Calculated properties

| formula | case | method | remark | result |
|---|---|---|---|---|
| extra N atom at an interstitial site near the amorphous HfO2/amorphous InGaZn4O7 interface | 0.6 Å into the amorphous HfO2 from interface 2, bonded to 3 O at charge +5, bonded to 1 Hf + 1 In + 1 O + 1 Zn at charge -1 | HISS | one site in one model; a metastable level in HSE06; includes a wider rearrangement of the stack; its depth differs with its charge; the same calculation in HSE06 missed its lab check | Fermi level above the amorphous InGaZn4O7 VBM at which charge states +2 and +1 have equal formation energy 3.03 eV |
| N on O's site near the interface of amorphous Al2O3 on amorphous InGaZn4O7 | 0.0 Å into the amorphous Al2O3 from interface 1, at a site bonded to 2 Al + 2 Zn | HISS | one site in one model; a metastable level in HSE06; includes a wider rearrangement of the stack; the same calculation in HSE06 missed its lab check | Fermi level above the amorphous InGaZn4O7 VBM at which charge states +2 and -1 have equal formation energy 2.10 eV |